DFT results

With r²SCAN+rVV10, we obtain for ThHTeI (space group R3m) a relaxation strain of the exfoliated layer of 0.0 %, an interlayer distance in the bulk crystal of 7.56 Å and a min. interlayer contact length of 4.12 Å.